First-principles data

Zn₇FeScO₁₀ (zinc iron scandium oxide) [Pm]
functional: r2SCAN+U
maximum local magnetic moment: 3.81 μ_B
lowest energy among non-FM spin configurations, referenced to FM: -132 meV per magnetic atom

KTlBr4 [P212121]
functional: r2SCAN+rVV10
mass per unit volume: 4.72 g/cc
energy relative to the most stable decomposition products: -25 meV atom⁻¹
cohesive energy: 2.61 eV atom⁻¹

CuGa₂Si₂N₅ [Pbcn]
functional: r²SCAN
theoretical bandgap energy: 2.0 eV

ZrTi5C3 [C2/m]
functional: r²SCAN
compression modulus: 185 GPa

Cu5O4 [P-1]
functional: r2SCAN+U
mass per unit volume: 6.49 g/cc

K₂BaSrO₃ (potassium barium strontium oxide) [P2₁/m], no spin
functional: r²SCAN
formation enthalpy: -2.0 eV atom⁻¹

LaPd₆Si₃ (lanthanum palladium silicide) [Pmma]
functional: r²SCAN
formation enthalpy: -0.7 eV atom⁻¹

V(AsO₄)F [C2/c]
functional: r2SCAN+U+rVV10
mean atomic volume: 12 Å3/atom

Mn5TeCl9 [P21212]
functional: r²SCAN
mass per unit volume: 3.49 g/cc
energy relative to the most stable decomposition products: 42 meV atom⁻¹
cohesive energy: 3.46 eV atom⁻¹

copper metavanadate (CuV₂O₆) [C2]
functional: r2SCAN+U
mass per unit volume: 3.11 g/cc
energy relative to the most stable decomposition products: 41 meV atom⁻¹

Mn2Rh2S5 [C2/c]
functional: r2SCAN+rVV10
maximum local magnetic moment: 3.89 μ_B
net magnetization: 0.00 T
absolute spin polarisation at the Fermi level: 0.00 %
lowest energy among non-FM spin configurations, referenced to FM: -116 meV per magnetic atom

Hf3WN6 [P1]
functional: r²SCAN
net magnetic moment μ: 0.0 μ_B/atom